formula & space group & system & functional & remark & result & experiment \\
\hline
SnGeO4 & Cmmm & (010) surface, 6.6 Å film & PBE+D3 & - & calculated smallest direct gap 1.064 eV & - \\
Ga12Te9Se2S & P31m & - & PBE+D3(BJ) & - & alloy formation enthalpy from the P3m1 parent compounds Ga4Te3Se and Ga4Te3S -1.013 meV per atom & - \\
ordered Zn0.5Hg0.5S0.5Te0.5 & No. 156 & (11-20) slab, 4.3 Å slab & HSE06+D3(BJ) & - & E_vac − E_CBM 3.38 eV & - \\
ordered Cd0.5Zn0.5S & No. 160 & (11-20) slab, 7.9 Å slab & PBE+D3(BJ) & - & IP 6.04 eV & - \\
inverse Heusler Mn2RuSi & F-43m & neutral Mn vacancy (next to 4 Mn and 4 Ru), 32-atom cell, from the pure elements & GGA-PBE & doubtful: the cells may be in different spin or electronic states, so their differences needn't come from the stated change & formation energy 2.34 eV & - \\
Zr3Ti4N7 & No. 12 & neutral zirconium-on-titanium antisite defect (site 1 of 2), simulation box of 42 atoms & GGA-PBEsol & - & density of states N(E) averaged over approximately EF ± 0.4 eV 0.393 states/eV per atom & - \\
cadmium dibromide (CdBr2) & - & substitutional gallium impurity at the cadmium site in a sheet, 1-in-12 replacement & HSE & - & E_vac − E_CBM 4.79 eV & - \\
ScInGa2O6 & P-3m1 & (10-10) surface, 11.5 Å film & GGA-PBE & doubtful: it includes the strain energy of another functional's geometry & surface energy σ 0.83 J m⁻² & - \\
SrHgPBr & No. 25 & substitutional antimony impurity at the phosphorus site, 1-in-8 replacement & GGA-PBE & - & a-axis lattice constant 4.584 Å; unit-cell edge length b 6.148 Å; unit-cell parameter c 4.587 Å; mean distance between the dopant and its 2 nearest neighbours 2.724 Å; per-atom volume change ΔV/V0 1.219 % & - \\
NbSbF & No. 160 & (11-20) slab, 4.6 Å slab & GGA-PBE & - & workfunction 3.66 eV & - \\
WTaSe2Te2 & P3m1 & - & LDA & - & density of states N(E) averaged over approximately EF ± 0.4 eV 0.439 states/eV per atom & - \\
Ga6TeS2Se3 & - & free-standing 2D crystal & r²SCAN & - & calculated band gap 2.39 eV & - \\
TiGe & No. 194 & (0001) slab, 10.1 Å slab & GGA-PBEsol & - & workfunction 4.66 eV & - \\
Si2CGe & No. 31 & (100) slab, 6.8 Å slab & GGA-PBEsol & - & surface energy σ 1.26 J m⁻² & - \\
FeCo3 & - & (001) film, about 8 Å thick ({111} on the underlying cubic axes), with Mn for the outermost Fe & rSCAN & - & workfunction 5.03 eV & - \\
NiAs-type chromium(II) telluride & - & (11-20) slab, 4.0 Å slab & GGA-PBEsol & - & total magnetic moment per atom 1.71 μB per atom & - \\
LiAlO2 & P41212 & (001) surface, 4.7 Å film & SevenNet-l3i5+D3(BJ) (machine-learned potential) & - & surface energy σ 1.94 J m⁻² & - \\
Zr2CN & No. 123 & - & r²SCAN & - & polycrystalline transverse sound velocity 5.183 km s⁻¹; Debye temperature ΘD from the average sound velocity 733.1 K & - \\
titanium(IV) oxide(B) & - & (001) slab, 12.5 Å slab & HSE & - & E_vac − E_CBM 3.89 eV & TiO2 (rutile, P42/mnm): electron affinity 3.9 eV (approximate) \\
TiSSe & - & sheet & GGA-PBEsol & - & workfunction 5.48 eV & - \\
In4TeSe2S & R3m & neutral S vacancy, 32-atom cell, from the pure elements & PBE+D3(BJ) & - & formation energy 2.69 eV & - \\
kesterite copper zinc tin sulphide & - & - & GGA-PBE & - & a-axis lattice constant 5.470 Å; unit-cell parameter c 10.94 Å & a = 5.434, c = 10.838 Å (single crystal, off-stoichiometric, Cu/(Zn+Sn)=0.99, Zn/Sn=0.90) \\
cobalt metal (Co) & - & film with its surfaces parallel to the (0001) planes, thickness of about 8 Å, with substitution of the outermost Co by Pd & GGA-PBE & - & workfunction 5.01 eV & - \\
cubic indium mononitride & - & - & PBE0 & - & calculated band gap 1.20 eV & band gap 0.61 eV (zincblende, direct) \\
BiSbTe3 & No. 10 & - & PBE+D3(BJ) & - & average spacing between neighboring layers 10.15 Å & - \\
lanthanum orthotantalate (LaTaO4) & No. 36 & (010) slab, 22.5 Å slab & GGA-PBE & - & E_vac − E_CBM 2.78 eV & - \\
ordered Si0.5Ge0.4Sn0.1 & No. 44 & neutral silicon-on-tin antisite defect, 50-atom host supercell, chemical potentials taken from the elemental phases & GGA-PBE & - & formation energy -0.37 eV & - \\
hexagonal germanium(IV) oxide & - & (0001) slab, 9.5 Å slab & TPSS & doubtful: it includes the strain energy of another functional's geometry & surface energy σ 0.67 J m⁻² & - \\
Zr2Ga & I4/mcm & - & GGA-PBEsol & - & a-axis lattice constant 6.623 Å; unit-cell parameter c 5.399 Å & a = 6.712, c = 5.443 Å (CuAl2 type) \\
corundum-type diindium trioxide & - & substitutional molybdenum impurity at the indium site, 1-in-12 replacement & RPBE & doubtful: the moment doesn't fit the electron count, so bands are partly filled on this k-mesh & net spin magnetic moment per cell 2.555 μ_B; highest spin magnetic moment among all atomic sites 1.993 μ_B & - \\
GaBP2 & No. 156 & (11-20) slab, 5.2 Å slab & GGA-PBEsol & - & surface energy σ 0.79 J m⁻² & - \\
AgLiS & No. 216 & - & HSEsol & - & calculated band gap 1.46 eV & - \\